vanadyl diphosphate [Pbcn] by r2SCAN+U shifted to the HSE06 gap -> RI at 589 nm (along a) 1.83, b-axis refractive index at 589 nm 1.78, n (E ∥ c, λ = 589 nm) 2.08
O8PtSrV2 [P-3m1] by r2SCAN shifted to the HSE06 gap -> n⊥c (λ = 589 nm) 2.23, n (E ∥ c, λ = 589 nm) 2.19
Na2AgBiBr6 [R3] by r2SCAN shifted to the HSE06 gap + SOC -> n⊥c (λ = 589 nm) 2.32, n (E ∥ c, λ = 589 nm) 2.36
Cl6LuNa3 [R-3] by r2SCAN+rVV10 shifted to the HSE06 gap -> n⊥c (λ = 589 nm) 1.67, n (E ∥ c, λ = 589 nm) 1.68
Br6CaRb4 [R-3c] by r2SCAN+rVV10 shifted to the HSE06 gap -> n⊥c (λ = 589 nm) 1.69, n (E ∥ c, λ = 589 nm) 1.70
AsBeHSr [P3m1] by r2SCAN shifted to the HSE06 gap -> n⊥c (λ = 589 nm) 3.07, n (E ∥ c, λ = 589 nm) 2.88
chromium(III) tantalate [P2_1/c] by r2SCAN+U shifted to the HSE06 gap -> refractive index at 589 nm at 25° to the c axis 2.23, b-axis refractive index at 589 nm 2.24, refractive index at 589 nm in a direction 50° from the a axis 2.38
Cl6Tl2U [C2/m] by r2SCAN+U shifted to the HSE06 gap -> refractive index at 589 nm at 32° to the c axis 1.87, b-axis refractive index at 589 nm 1.89, refractive index at 589 nm in a direction 37° from the a axis 1.92